## wurtzstannite Cu₂HgGeS₄, pressurized to 8 GPa
LDA results
calculated bandgap: 0.61 eV
experiment: Cu2HgGeS4 (high-temperature orthorhombic, Pmn21) at ambient pressure: band gap 1.6 eV

## cubic Pt₃Al, -1% biaxial strain parallel to (111)
LAK results
calculated bandgap: 0.00 eV

## monoclinic ordered BiGaTe₁.₅S₁.₅ in Pm, monoclinic
r2SCAN+rVV10 results
remark: doubtful: the gap is so narrow that the bands may be inverted
directional harmonic mean hole mass ⟨1/mh*⟩⁻¹: 0.425 mₑ

## monoclinic Co₃RuAg₆Cu₆ in Pm, monoclinic, -0.5% uniaxial deformation along [100]
HSE06 results
magnetization M: 0.50 μB per atom